Simulation summary

ordered Cd0.6Hg0.4Se (space group I-4m2), -1% strain applied along the [100] axis by DFT-LDA => theoretical energy band gap 0.00 eV